Crystal; Symmetry; System; Functional; Remark; Result
the gas-phase oxidative addition Co(CO)3 + CH3CH2I → Co(C2H5)I(CO)3; -; -; transition-state theory with Eckart tunneling on PBE0-D3(BJ)//ωB97X-D3(BJ); "the same calculation in ωB97M-V missed its lab check on rates; may be far slower at low pressure; backside and radical paths weren't searched"; "log10 of the rate constant in cm³ molecule⁻¹ s⁻¹ (100 °C, high-pressure limit) -22.3; log10 of the rate constant in cm³ molecule⁻¹ s⁻¹ (200 °C, high-pressure limit) -20.7; log10 of the rate constant in cm³ molecule⁻¹ s⁻¹ (300 °C, high-pressure limit) -19.6; log10 of the rate constant in cm³ molecule⁻¹ s⁻¹ (400 °C, high-pressure limit) -18.8"
bare (100) face of TiN; -; "MoO2Cl2 adsorbed on a full inhibitor layer of thiophene (bound by thiophene → C4H3S* + ½ H2; 3.9 per nm²), 1.78 nm² slab cell, gas phase at 10 Pa"; transition-state theory on rev-vdW-DF2//r²SCAN+rVV10; "not checked against measurements; its electronic state is in doubt; with estimated vibrations"; log10 of the equilibrium fractional coverage by the intact molecule, ignoring reactions (400 °C) -5.5
surface reaction CoCl2(ads) + Al(ads) → AlCl(ads) + CoCl(ads) on Al/Co-terminated CoAl(110); -; -; harmonic transition-state theory on r²SCAN+rVV10//rev-vdW-DF2; "the same calculation in rev-vdW-DF2 missed its lab check on barriers; the energy of spin polarization is rev-vdW-DF2's; the saddle is only one stage's, and another may be higher; a lower minimum lies just before the saddle; DFT didn't follow the whole path; the slab's lower magnetic state isn't used"; "log10 of the forward rate constant in s⁻¹ (200 °C, per site at unit coverages) 11.6; log10 of the forward rate constant in s⁻¹ (300 °C, per site at unit coverages) 11.8; log10 of the forward rate constant in s⁻¹ (400 °C, per site at unit coverages) 12.0"
the aqueous cleavage of the Ti-O bond of Ti(OH)3-OTi(OH)3 (a cluster model of TiO2) by HF with H3O⁺; -; 3 further explicit waters, etchant at 1 mol/L, its parts already together, a path on which the metal first binds the new group; r²SCAN-D4/SMD//B3LYP-D4; "this method missed its lab check; the change with temperature is unreliable; the metal has fewer neighbors than in many solids, so may react far more easily than its film; the metal may hold too few waters; ωB97M-V's barriers on metals are below measured ones; forms with a further bridge, which can be much lower, were left out"; log10 of the Eyring rate per bond in s⁻¹ (80 °C, 1 mol/L of preassociated etchant) 5.5
wurtzite Al0.67Sc0.33N with Zn on 4.17% of the cation sites and Si on 4.17% of the cation sites; -; stress-free, one quasi-random Al28Sc16Si2Zn2N48 cell; PBEsol; the same calculation in r2SCAN+rVV10 missed its lab check; "optical permittivity perpendicular to c 5.49; optical permittivity along c 5.81"
amorphous oxide with a metal composition of In:Ga:Zn = 3:2:1; -; "Zn atom (bonded to 4 O; 3.84 Å from the defect) at an O vacancy holding one H (charge -1; as H on metal; the missing O was bonded to 2 In and 2 Ga; nearest metals Ga at 2.0 Å, In at 2.1 Å, In at 2.2 Å, Ga at 2.2 Å and In at 3.5 Å)"; LAK on r²SCAN geometries; "such values missed their lab check; a learned potential made the glass; metals trap two of the electrons, and in HSE06 such forms are almost never as stable as charge +1"; quadrupole coupling C_Q of ⁶⁷Zn 23.1 MHz
bcc W(110) / 1 atomic plane of bcc Ta(110) / bcc W(110) junction; -; bottom-to-top order, ≤2.7% strain, close-packed directions aligned; PBEsol; "the same calculation in r2SCAN missed its lab check; an idealized interface"; work of adhesion (between the Ta and the upper W) 6.68 J/m²
clean (110) facet of W; -; "HfCl4 adsorbed on a full inhibitor layer of trimethoxy(propyl)silane (bound by Si(nPr)(OMe)3 → SiC5H13O2* + CH2O* + ½ H2; 2.0 per nm²), 1.48 nm² supercell"; r²SCAN+rVV10; -; "shortest distance from the molecule's Hf to an inhibitor's O 2.17 Å; height of the precursor's Hf above the undisturbed layer's top heavy atom -2.0 Å; net Bader charge of the adsorbed molecule -0.15 e"
anatase TiO2 with 1 Y for Ti and 1 Ta for Ti in 8 formula units; -; lowest arrangement found, stress-free, space group P1, the ideal anatase cell's axes a ≤ b; r²SCAN+rVV10; "this method missed its lab check; the cell is polar, so this may be a frozen ferroelectric's response"; "soft-mode frequency along a 137 cm-1; soft-mode frequency along b 131 cm-1; soft-mode frequency along c 270 cm-1; soft-mode share of the ionic permittivity along a 0.20; soft-mode share of the ionic permittivity along b 0.22; soft-mode share of the ionic permittivity along c 0.20"
RhCp(CO)2 adsorbed on Rh(111) precovered with 5.7 CO per nm²; -; surface cell area 1.57 nm²; rev-vdW-DF2; -; "shortest bond from adsorbate Rh to surface Rh 2.61 Å; shortest bond from adsorbate C to surface Rh 1.93 Å; longest Rh-C bond length within the adsorbate 2.29 Å; longest C-C bond length within the adsorbate 1.44 Å; longest C-O bond length within the adsorbate 1.18 Å"
gas-phase ion-pair formation e⁻ + PhCOOH → C7H5O2⁺ (SMILES [O]C(=O)c1ccccc1) (rearranged) + H⁻ + e⁻; -; parent molecule: benzoic acid; CCSD(T)//ωB97X-D3(BJ); not checked against measurements; thermochemical threshold energy at 0 K 11.37 eV
a-Al2O3 functionalized with OH at 7.2 groups/nm²; -; "surface Al atom (bonded to 5 O, and to O of the adsorbate; 3.4 Å below the adsorbate-free surface's top heavy atom) beside intact adsorbed H2O, adsorption density 0.90 nm⁻²"; r²SCAN+rVV10; "one small patch, and a learned potential made the glass; the surface is metastable, as it has a lower form"; "shortest bond length Al-O 1.78 Å; longest bond length Al-O 1.96 Å; bond length Al-O (to the adsorbate) 2.18 Å"
H2O* → OH* + H* on the Si-terminated C54-TiSi2(111) surface; -; -; rev-vdW-DF2; not checked against measurements; reaction energy (each species adsorbed separately) -0.78 eV
wurtzite AlN with Ca on 12.5% of the cation sites and Sn on 12.5% of the cation sites; -; stress-free, one quasi-random Al36Ca6Sn6N48 cell; LDA; the same calculation in HSE06 missed its lab check; calculated band gap (counting any defect levels) 1.2 eV
InGaZnO4 in the amorphous phase; -; "Zn atom (bonded to 5 O; to 4 O without the defect; 2.65 Å from the defect) at interstitial H (charge -1; as a hydroxyl; nearest metals Ga at 2.6 Å, Zn at 2.6 Å, Zn at 2.7 Å, In at 3.0 Å and Ga at 3.2 Å)"; r2SCAN; "not checked against measurements; a learned potential made the glass; it may ionize in a larger cell; metals trap two of the electrons, and in HSE06 such forms are almost never as stable as charge +1; includes a lasting rearrangement of the glass; without the cell's charged background, about 0.2 eV higher per unit of positive charge; with the core hole its sign may differ"; "initial-state Zn 1s binding-energy shift (relative to its element's mean in the defect-free film) -0.01 eV; initial-state Zn 1s binding-energy shift (relative to the same atom without the defect) 0.01 eV"
reaction Ni(CH2CHCH)* → Ni* + CH2CHCH* on Al/Ni-terminated NiAl(110) precovered with 6.4 Al(CH3) per nm²; -; surface cell area 0.94 nm²; r²SCAN+rVV10//rev-vdW-DF2; "this method puts whole depositions too far uphill; the layer rearranges into a higher form than its reference, and a lower one may exist; an adsorbed state may be short-lived"; reaction energy (each species adsorbed separately) -0.48 eV
Al-terminated θ-CuAl2(110) / Si-terminated fluorite CoSi2(111) junction; -; stack given from the bottom upwards, 4:7 matched surface cells, coherency strain up to 1.8%, azimuthal misorientation 9° between successive crystals' close-packed rows; r2SCAN; "this method missed its lab check; an idealized interface; a lower structure may exist"; work of adhesion (between the lower CuAl2 and the upper CoSi2) 1.96 J/m²
amorphous In-Ga oxide (In:Ga = 1:1); -; "O atom (bonded to 1 In and 3 Ga; 2.56 Å from the defect) at interstitial H (charge -1; as H on metal; nearest metals Ga at 1.6 Å, Ga at 2.0 Å, Ga at 2.8 Å, In at 3.2 Å and In at 3.2 Å)"; HSE06 on r²SCAN geometries; "such values missed their lab check; a learned potential made the glass; usually not the lowest form at this charge"; quadrupole coupling C_Q of ¹⁷O 3.49 MHz
NH* → H* + N* on NH-precovered Ir(111) (5.8 NH/nm²); -; surface cell area 1.03 nm²; harmonic transition-state theory on r²SCAN+rVV10//rev-vdW-DF2; "the same calculation in rev-vdW-DF2 missed its lab check on clean surfaces' barriers; the layer rearranges into a higher form than its reference, and a lower one may exist"; "log10 of the forward rate constant in s⁻¹ (200 °C) 4.2; log10 of the forward rate constant in s⁻¹ (300 °C) 5.8; log10 of the forward rate constant in s⁻¹ (400 °C) 7.0; log10 of the backward rate constant in s⁻¹ (300 °C, per site at unit coverages) 4.5"
bixbyite In2O3; Ia-3; In-site Mn (MnIn), charge +1, spin 3/2, on the In site with 6 O at a mean 2.18 Å, about S6 symmetry, nucleus: Mn with 6 O at 1.96 Å, part of the defect and with the most spin; DD-PBE0 on HSE06 geometries; not checked against measurements; quadrupole coupling eQVzz/h of ⁵⁵Mn 10.7 MHz
free-standing (010) slab of polar orthorhombic (Pca21) ZrO2 with 4 cation layers; -; polar axis along c, 2 O per surface replaced by 2 F each, per 27 Å² cell; one-shot HSE06 on r²SCAN+rVV10 orbitals and geometries; "this method missed its lab check; it may have no barrier to the lower form; only metastable; the k-mesh can miss a band edge"; "ionisation energy (from the bulk band edge, face with the higher vacuum level) 10.49 eV; ionisation energy (from the bulk band edge, face with the lower vacuum level) 8.73 eV"
V_O with added H near the a-SiO2/a-InGaZnO4 interface (model 2); -; 1.3 Å from interface 2 on the amorphous InGaZnO4 side; HSE06; "one site in one model; the passivant doesn't stay bonded at the defect; its depth differs with its charge"; "net spin moment (charge state +3) 0.00 μB; length of the H atom's shortest bond, to O (charge state +3) 0.993 Å; intrinsic atomic orbital (IAO) charge of the H atom (charge state +3) 0.37 e"
H interstitial in amorphous In-Zn-O (In:Zn = 1:1); -; q = +1, O–H group with O–Zn = 1.97, 2.06, 2.46 Å and H···O = 1.47 Å to the next O; r2SCAN; "a learned potential made the glass; this method's wavenumbers just missed their lab check"; "harmonic O-H stretch wavenumber 2534 cm-1; O-H bond length 1.024 Å; Bader charge of H 0.61 e"
Al on Ta's site in amorphous Ru37Ta37N26; -; mean over sites; RPBE on r²SCAN geometries; "not checked against measurements; a learned potential made the glass; only 2 sites gave a value; sites were chosen for an easy hop of the host's atom"; "binding energy to a neighbouring Ta vacancy (positive if they attract) 0.20 eV; barrier to hop into a neighbouring Ta vacancy 0.58 eV; activation energy of the vacancy hop relative to Ta's own (barrier difference less binding) -1.12 eV"